Simulation summary

amorphous In-Ga-Zn oxide (In:Ga:Zn = 1:2:1), O atom (bonded to 2 Ga and 1 Zn; 3.81 Å from the defect) at an O vacancy holding two H (charge 0; as two H on metals; the missing O was bonded to 3 In; nearest metals In at 2.1 Å, In at 2.1 Å, In at 2.1 Å, Ga at 3.2 Å and Zn at 3.7 Å) | DFT (r2SCAN) (remark: such values missed their lab check; a learned potential made the glass) | quadrupole coupling C_Q of ¹⁷O 5.53 MHz | field-gradient asymmetry η 0.53
a-InGaZnO4 (low density, 5.24 g/cc), O atom (bonded to 1 In, 1 Ga and 1 Zn at 1.82 to 2.09 Å) (the lower in coupling of 2 such), no defects, quench #5 | LAK on r2SCAN geometries (remark: such values missed their lab check; a learned potential made the glass) | quadrupole coupling C_Q of ¹⁷O 4.06 MHz
amorphous In-Zn oxide (In:Zn = 1:2), O atom (bonded to 2 In and 2 Zn; 3.91 Å from the defect) at an O vacancy (charge 0; the missing O was bonded to 1 In and 3 Zn; nearest metals In at 1.3 Å, Zn at 1.7 Å, Zn at 2.4 Å, Zn at 2.6 Å and Zn at 3.5 Å) | HSE06 on r2SCAN geometries (remark: such values missed their lab check; a learned potential made the glass) | quadrupole coupling C_Q of ¹⁷O 3.83 MHz
amorphous In-Ga oxide (In:Ga = 1:2), O atom (bonded to 1 In and 2 Ga; 3.19 Å from the defect) at an O vacancy (charge +2; the missing O was bonded to 1 In and 2 Ga; nearest metals Ga at 2.1 Å, In at 2.1 Å, Ga at 2.2 Å, Ga at 2.6 Å and Ga at 3.4 Å) | HSE06 on r2SCAN geometries (remark: such values missed their lab check; a learned potential made the glass; includes a lasting rearrangement of the glass) | quadrupole coupling C_Q of ¹⁷O 4.66 MHz
amorphous In-Ga oxide (In:Ga = 1:1), O atom (bonded to 3 In and 1 Ga; 3.01 Å from the defect) at an O vacancy holding two H (charge 0; as two H on metals; the missing O was bonded to 1 In and 2 Ga; nearest metals Ga at 1.9 Å, Ga at 2.0 Å, In at 2.2 Å, In at 3.5 Å and Ga at 3.7 Å) | HSE06 on r2SCAN geometries (remark: such values missed their lab check; a learned potential made the glass; the sign means little, as η is near 1) | quadrupole coupling C_Q of ¹⁷O -1.98 MHz
amorphous In-Ga-Zn-O (In:Ga:Zn = 3:1:2), O atom (bonded to 1 In and 3 Zn; 3.50 Å from the defect) at interstitial H (charge -1; as a hydroxyl; nearest metals Zn at 2.4 Å, Zn at 2.4 Å, Zn at 2.6 Å, In at 2.6 Å and In at 2.7 Å) | DFT (r2SCAN) (remark: such values missed their lab check; a learned potential made the glass; it may ionize in a larger cell; metals trap two of the electrons, and in HSE06 such forms are almost never as stable as charge +1) | quadrupole coupling C_Q of ¹⁷O 1.49 MHz | field-gradient asymmetry η 0.54
amorphous In-Ga-Zn-O (In:Ga:Zn = 2:1:1), O atom (bonded to 2 In and 1 Ga; 3.57 Å from the defect) at an O vacancy (charge +2; the missing O was bonded to 2 In and 1 Zn; nearest metals In at 2.5 Å, In at 2.5 Å, Zn at 2.6 Å, Ga at 2.7 Å and Ga at 3.4 Å) | LAK on r2SCAN geometries (remark: such values missed their lab check; a learned potential made the glass) | quadrupole coupling C_Q of ¹⁷O 3.79 MHz
amorphous In-Ga-Zn-O (In:Ga:Zn = 1:3:2), O atom (bonded to 2 Ga and 1 Zn; 2.83 Å from the defect) at interstitial H (charge -1; as H on metal; nearest metals In at 1.8 Å, Zn at 2.2 Å, Zn at 2.9 Å, Zn at 2.9 Å and Ga at 3.1 Å) | HSE06 on r2SCAN geometries (remark: such values missed their lab check; a learned potential made the glass; usually not the lowest form at this charge; includes a lasting rearrangement of the glass) | quadrupole coupling C_Q of ¹⁷O 5.62 MHz
amorphous In-Ga-Zn-O (In:Ga:Zn = 1:3:6), O atom (bonded to 1 Ga and 3 Zn; 3.47 Å from the defect) at an O vacancy holding one H (charge +1; as H on metal; the missing O was bonded to 1 In, 1 Ga and 2 Zn; nearest metals Ga at 1.9 Å, Zn at 2.0 Å, Zn at 2.4 Å, In at 2.8 Å and Zn at 3.6 Å) | DFT (r2SCAN) (remark: such values missed their lab check; a learned potential made the glass) | quadrupole coupling C_Q of ¹⁷O 3.24 MHz | field-gradient asymmetry η 0.81
In-Ga-O in the amorphous phase (In:Ga at. ratio 3:1), O atom (bonded to 1 In and 2 Ga; 3.41 Å from the defect) at an O vacancy holding two H (charge 0; as two H on metals; the missing O was bonded to 1 In and 2 Ga; nearest metals Ga at 1.9 Å, Ga at 2.0 Å, In at 2.3 Å, In at 3.2 Å and Ga at 3.2 Å) | HSE06 on r2SCAN geometries (remark: such values missed their lab check; a learned potential made the glass) | quadrupole coupling C_Q of ¹⁷O 6.30 MHz
amorphous In-Ga-Zn-O (In:Ga:Zn = 4:1:1), O atom (bonded to 4 In; 2.49 Å from the defect) at an O vacancy (charge 0; the missing O was bonded to 4 In; nearest metals In at 1.7 Å, In at 1.9 Å, In at 2.4 Å, In at 2.7 Å and In at 3.5 Å) | LAK on r2SCAN geometries (remark: such values missed their lab check; a learned potential made the glass) | quadrupole coupling C_Q of ¹⁷O -1.10 MHz
amorphous In-Ga-Zn-O (In:Ga:Zn = 2:2:1), O atom (bonded to 3 In and 1 Zn; 2.60 Å from the defect) at interstitial H (charge +1; as a hydroxyl; nearest metals Zn at 2.3 Å, In at 2.5 Å, Zn at 2.6 Å, In at 2.6 Å and In at 2.8 Å) | HSE06 on r2SCAN geometries (remark: such values missed their lab check; a learned potential made the glass) | quadrupole coupling C_Q of ¹⁷O -2.85 MHz
amorphous In-Ga-Zn-O (In:Ga:Zn = 5:1:3), O atom (bonded to 3 In at 2.06 to 2.17 Å), no defects, quench #1 | r2SCAN with semicore states (remark: such values missed their lab check; a learned potential made the glass; the sign means little, as η is near 1) | quadrupole coupling C_Q of ¹⁷O 3.44 MHz
amorphous In-Ga-Zn-O (In:Ga:Zn = 10:1:1), O atom (bonded to 3 In at 2.19 to 2.25 Å), no defects, quench #4 | DFT (r2SCAN) (remark: such values missed their lab check; a learned potential made the glass) | quadrupole coupling C_Q of ¹⁷O 4.57 MHz | field-gradient asymmetry η 0.11
amorphous In-Ga-Zn-O (In:Ga:Zn = 4:2:3), O atom (bonded to 1 In and 2 Ga; 2.87 Å from the defect) at an O vacancy (charge 0; the missing O was bonded to 1 In, 1 Ga and 2 Zn; nearest metals Ga at 1.7 Å, Zn at 1.9 Å, Zn at 2.0 Å, In at 2.9 Å and Ga at 3.2 Å) | LAK on r2SCAN geometries (remark: such values missed their lab check; a learned potential made the glass) | quadrupole coupling C_Q of ¹⁷O 4.60 MHz
a-Ga2O3, O atom (bonded to 3 Ga at 1.84 to 1.88 Å), no defects, quench #1 | HSE06 on r2SCAN geometries (remark: such values missed their lab check; a learned potential made the glass) | quadrupole coupling C_Q of ¹⁷O 6.45 MHz